First-principles data

Task: estimate the r2SCAN+rVV10 result for Ta$_{2}$Sb$_{2}$S$_{7}$ (Imm2, No. 44).
Answer: Ta RMS displacement per axis at 298 K 0.087 Å, Sb RMS displacement per axis at 298 K 0.119 Å and S RMS displacement per axis at 298 K 0.099 Å

Task: estimate the r2SCAN result for magnesium gallium chromium sulfide (MgGaCrS$_{4}$) (Imma, No. 74).
Answer: Mg RMS displacement per axis at 298 K 0.093 Å, Ga RMS displacement per axis at 298 K 0.096 Å, Cr RMS displacement per axis at 298 K 0.078 Å and S RMS displacement per axis at 298 K 0.085 Å

Q: What does r2SCAN give for Na$_{3}$NpO$_{4}$(OH)$_{2}$·2H$_{2}$O (P2$_{1}$/c, No. 14)?
A: The Na RMS displacement per axis at 298 K is 0.144 Å, the Np RMS displacement per axis at 298 K is 0.093 Å, the O RMS displacement per axis at 298 K is 0.139 Å and the H RMS displacement per axis at 298 K is 0.172 Å.

Q: What does r2SCAN+U give for CaNi$_{3}$(CO$_{3}$)$_{4}$ (R32, No. 155)?
A: The Ca RMS displacement per axis at 298 K is 0.092 Å, the Ni RMS displacement per axis at 298 K is 0.076 Å, the C RMS displacement per axis at 298 K is 0.079 Å and the O RMS displacement per axis at 298 K is 0.104 Å.

Task: estimate the r2SCAN result for Na$_{2}$C$_{3}$O$_{2}$ (C2/c, No. 15).
Answer: Na RMS displacement per axis at 298 K 0.140 Å, C RMS displacement per axis at 298 K 0.125 Å and O RMS displacement per axis at 298 K 0.135 Å

Q: What does r2SCAN give for scandium gallium aluminum oxide (ScGaAl$_{2}$O$_{6}$) (C2/c, No. 15)?
A: The Sc RMS displacement per axis at 298 K is 0.066 Å, the Ga RMS displacement per axis at 298 K is 0.066 Å, the Al RMS displacement per axis at 298 K is 0.062 Å and the O RMS displacement per axis at 298 K is 0.071 Å.

Task: estimate the r2SCAN+rVV10 result for intermetallic BaSrAgBi (F-43m, No. 216).
Answer: Ba RMS displacement per axis at 298 K 0.122 Å, Sr RMS displacement per axis at 298 K 0.128 Å, Ag RMS displacement per axis at 298 K 0.180 Å and Bi RMS displacement per axis at 298 K 0.118 Å

Task: estimate the r2SCAN+rVV10 result for strontium silver selenide (SrAg$_{2}$Se$_{2}$) (P-3m1, No. 164).
Answer: Ag RMS displacement per axis at 298 K 0.151 Å, Sr RMS displacement per axis at 298 K 0.107 Å and Se RMS displacement per axis at 298 K 0.108 Å

Task: estimate the r2SCAN result for ABW-type RbAlSiO$_{4}$.
Answer: Rb RMS displacement per axis at 298 K 0.147 Å, Al RMS displacement per axis at 298 K 0.081 Å, Si RMS displacement per axis at 298 K 0.079 Å and O RMS displacement per axis at 298 K 0.116 Å

Q: What does r2SCAN give for SrPt(BO$_{3}$)$_{2}$ (R-3, No. 148)?
A: The Sr RMS displacement per axis at 298 K is 0.084 Å, the Pt RMS displacement per axis at 298 K is 0.060 Å, the B RMS displacement per axis at 298 K is 0.074 Å and the O RMS displacement per axis at 298 K is 0.088 Å.

Task: estimate the r2SCAN result for Pd20Te7 (R-3).
Answer: Pd RMS displacement per axis at 298 K 0.121 Å and Te RMS displacement per axis at 298 K 0.098 Å

Task: estimate the r2SCAN result for half-Heusler HfCoBi (F-43m).
Answer: Hf RMS displacement per axis at 298 K 0.065 Å, Co RMS displacement per axis at 298 K 0.066 Å and Bi RMS displacement per axis at 298 K 0.064 Å

Q: What does r2SCAN give for MgZn2WO6 (R3)?
A: The Mg RMS displacement per axis at 298 K is 0.074 Å, the Zn RMS displacement per axis at 298 K is 0.105 Å, the W RMS displacement per axis at 298 K is 0.060 Å and the O RMS displacement per axis at 298 K is 0.080 Å.

Q: What does r2SCAN give for Ruddlesden–Popper antiperovskite Li$_{7}$O$_{2}$Br$_{3}$?
A: The Li RMS displacement per axis at 298 K is 0.143 Å, the O RMS displacement per axis at 298 K is 0.093 Å and the Br RMS displacement per axis at 298 K is 0.113 Å.

Q: What does r2SCAN give for technetium silicide (Tc$_{5}$Si$_{3}$) (I4/mcm, No. 140)?
A: The Tc RMS displacement per axis at 298 K is 0.064 Å and the Si RMS displacement per axis at 298 K is 0.073 Å.

Task: estimate the r2SCAN result for Ti6Ni7Al16 (Fm-3m).
Answer: Ti RMS displacement per axis at 298 K 0.086 Å, Ni RMS displacement per axis at 298 K 0.069 Å and Al RMS displacement per axis at 298 K 0.069 Å